DFT results

Task: estimate the DFT-HSE06 result for the (110) face of Al₂Sr₃Ge₄ [#12] (slab thickness = 7.9 Å).
Answer: electron affinity 2.87 eV

Task: estimate the DFT-r2SCAN result for a sheet of Zr3Se4Te2.
Answer: electron affinity 5.01 eV

Q: What does DFT-PBEsol give for the (100) face of Pb₂SeTe [#31] (slab thickness = 11.4 Å)?
A: The electron affinity is 4.11 eV.

Task: estimate the DFT-PBEsol result for the (100) face of AlGa₃Sc₂N₆ [#12] (slab thickness = 9.1 Å).
Answer: electron affinity 3.15 eV

Task: estimate the DFT-PBEsol result for the (100) surface of CsNa2TaS4 [I-42m] (10.8 Å film).
Answer: electron affinity 3.49 eV

Q: What does HSEsol give for the (001) face of GaCuOS [#14] (slab thickness = 14.7 Å)?
A: The electron affinity is 3.89 eV.

Task: estimate the r2SCAN+D3(BJ) result for the (101̄0) face of YSeF [#194] (slab thickness = 10.5 Å).
Answer: electron affinity 4.16 eV

Q: What does rVV10 give for the (10-10) surface of ScGaN2 [R-3m] (5.4 Å film)?
A: The electron affinity is 2.92 eV.